Simulation summary

1. Sr3Co2O4Cl2 (space group I4/mmm): r²SCAN+U largest atom-resolved magnetic moment 2.47 μ_B, μ0M 0.00 T, ferromagnetic stabilization energy relative to the lowest competing magnetic order -103 meV per magnetic atom
2. NpReB4 (space group Cmmm): r2SCAN heat of formation -0.6 eV atom⁻¹
3. CsRa2Br5 (space group I4/mcm): HSE06 theoretical smallest valence-to-conduction band separation at the same k-point 5.43 eV
4. Fe6CuGa (space group Fm-3m): r2SCAN volume 12 Å³/atom
5. YMn2AsF4 (space group Pmm2): r²SCAN+U heat of formation -2.5 eV atom⁻¹
6. Hf3Ni4Si4 (space group Immm): r2SCAN bulk modulus K 189 GPa
7. SbBr2F (space group P21): r²SCAN+D4 crystallographic density Dx 4.37 g cm⁻³, formation energy ΔEcp relative to the most competing phases 31 meV atom⁻¹
8. LaRh2Ga3 (space group P6/mmm): r2SCAN net magnetization 0.0 Bohr magnetons per atom
9. Co2CrVO8 (space group Cm): r²SCAN+U heat of formation -1.7 eV atom⁻¹
10. BaLu3ZrN5 (space group P21/m): r2SCAN crystallographic density Dx 9.53 g cm⁻³, formation energy ΔEcp relative to the most competing phases 83 meV atom⁻¹, E_coh per atom 6.24 eV atom⁻¹
11. MnPtCl6 (space group R-3): r2SCAN crystallographic density Dx 4.35 g cm⁻³, E_coh per atom 3.03 eV atom⁻¹
12. CuFeSe2 (space group Fmm2): r2SCAN heat of formation -0.3 eV atom⁻¹
13. MgTa2O6 (space group Cmmm): r2SCAN crystallographic density Dx 7.76 g cm⁻³, E_coh per atom 6.93 eV atom⁻¹
14. ZnS (space group Pmn21): r2SCAN net magnetization 0.0 Bohr magnetons per atom
15. CsNdRu4As4 (space group P4/mmm): r2SCAN (remark: 4f moments left out) net magnetization 0.0 Bohr magnetons per atom
16. Zr3MnOs2 (space group P4/mmm): r2SCAN crystallographic density Dx 10.98 g cm⁻³, formation energy ΔEcp relative to the most competing phases 50 meV atom⁻¹, E_coh per atom 6.50 eV atom⁻¹, density of states at the Fermi level 0.66 per eV per atom